{"formula": "Ag₂Ga₂SeS₃", "sg": "C2", "case": "point defect Ti_Ga", "xc": "the study of a defect (r2SCAN, against HSE06's band edges)", "defect formation enthalpy at mid-gap E_F under the growth conditions most favourable to the defect [eV]": 0.74, "ΔH_f of the defect at E_F = E_VBM + E_g/2 on its energetically preferred site, in its most favorable growth limit [eV]": 0.74}
{"formula": "La₃Ga₅O₁₂", "sg": "Ia3̄d", "case": "point defect Fᵢ", "xc": "the study of a defect (r2SCAN, against HSE06's band edges)", "defect formation enthalpy at mid-gap E_F under the growth conditions most favourable to the defect [eV]": 2.37, "interstitial incorporation energy of fluorine from its elemental phase, with the Fermi level at the centre of the band gap [eV]": -1.04}
{"formula": "Ca₂Ga₂O₅", "sg": "Ima2", "case": "point defect Zn_Ga", "xc": "the study of a defect (r2SCAN, against HSE06's band edges, with one trapped carrier's self-interaction removed)", "defect formation enthalpy at mid-gap E_F under the growth conditions most favourable to the defect [eV]": 0.22, "ΔH_f of the defect at E_F = E_VBM + E_g/2 on its energetically preferred site, in its most favorable growth limit [eV]": 0.04}
{"formula": "CdBe2Se3", "sg": "Fdd2", "case": "interstitial Cu", "xc": "the study of a defect (r2SCAN, against HSE06's band edges, with one trapped carrier's self-interaction removed)", "defect formation enthalpy at mid-gap E_F under the growth conditions most favourable to the defect [eV]": 1.75, "ΔE_f of the interstitial (E_F at mid-gap, μ of the pure element) [eV]": 1.75}
{"formula": "Ag₂HgGeSe₂S₂", "sg": "C2", "case": "point defect Ge_S", "xc": "the study of a defect (r2SCAN+rVV10, against HSE06's band edges)", "defect formation enthalpy at mid-gap E_F under the growth conditions most favourable to the defect [eV]": 1.09}
{"formula": "galena (PbS)", "case": "point defect Naᵢ", "xc": "the study of a defect (r2SCAN+rVV10, against HSE06's band edges)", "defect formation enthalpy at mid-gap E_F under the growth conditions most favourable to the defect [eV]": 1.03, "ΔE_f of the interstitial (E_F at mid-gap, μ of the pure element) [eV]": -0.20}
{"formula": "Ca₅Zr₃F₂₂", "sg": "P2₁2₁2", "case": "point defect Alᵢ", "xc": "the study of a defect (r2SCAN, against HSE06's band edges)", "defect formation enthalpy at mid-gap E_F under the growth conditions most favourable to the defect [eV]": -3.86, "ΔE_f of the interstitial (E_F at mid-gap, μ of the pure element) [eV]": -4.43}
{"formula": "ordered Ga₁.₅Al₀.₅O₃", "sg": "P1̄", "case": "point defect Pᵢ", "xc": "the study of a defect (r2SCAN, against HSE06's band edges)", "defect formation enthalpy at mid-gap E_F under the growth conditions most favourable to the defect [eV]": 3.15, "ΔE_f of the interstitial (E_F at mid-gap, μ of the pure element) [eV]": 2.42}
{"formula": "n = 3 Ruddlesden–Popper Sr₄Ti₃O₁₀", "case": "point defect Fᵢ", "xc": "the study of a defect (r2SCAN, against HSE06's band edges)", "defect formation enthalpy at mid-gap E_F under the growth conditions most favourable to the defect [eV]": 1.12, "ΔE_f of the interstitial (E_F at mid-gap, μ of the pure element) [eV]": -2.68}
{"formula": "β-SiB₃", "case": "point defect Zn_Si", "xc": "the study of a defect (r2SCAN, against HSE06's band edges)", "defect formation enthalpy at mid-gap E_F under the growth conditions most favourable to the defect [eV]": 1.55}
{"formula": "cubic pyrochlore Y₂Ge₂O₇", "case": "point defect Rh_Ge", "xc": "the study of a defect (r2SCAN, against HSE06's band edges)", "defect formation enthalpy at mid-gap E_F under the growth conditions most favourable to the defect [eV]": 0.39}
{"formula": "Hf₇SiO₁₆", "sg": "P1", "case": "point defect Mn_Hf", "xc": "the study of a defect (r2SCAN, against HSE06's band edges)", "defect formation enthalpy at mid-gap E_F under the growth conditions most favourable to the defect [eV]": 0.12}
{"formula": "ordered Cd₀.₈Zn₀.₂Te", "sg": "R3m", "case": "point defect Sb_Te", "xc": "the study of a defect (r2SCAN+rVV10, against HSE06's band edges, with one trapped carrier's self-interaction removed)", "defect formation enthalpy at mid-gap E_F under the growth conditions most favourable to the defect [eV]": 0.62}
{"formula": "Ca₆Sn₂O", "sg": "Fm3̄m", "case": "point defect Mgᵢ", "xc": "the study of a defect (r2SCAN, against HSE06's band edges)", "defect formation enthalpy at mid-gap E_F under the growth conditions most favourable to the defect [eV]": 2.99, "ΔE_f of the interstitial (E_F at mid-gap, μ of the pure element) [eV]": 2.80}
{"formula": "HgCdTe2", "sg": "P-4m2", "case": "interstitial P", "xc": "the study of a defect (r2SCAN+rVV10, against HSE06's band edges)", "defect formation enthalpy at mid-gap E_F under the growth conditions most favourable to the defect [eV]": 2.38, "ΔE_f of the interstitial (E_F at mid-gap, μ of the pure element) [eV]": 2.38}
{"formula": "α-Ga₄GeO₈", "sg": "C2/m", "case": "point defect Ir_Ge", "xc": "the study of a defect (r2SCAN, against HSE06's band edges)", "defect formation enthalpy at mid-gap E_F under the growth conditions most favourable to the defect [eV]": 0.63}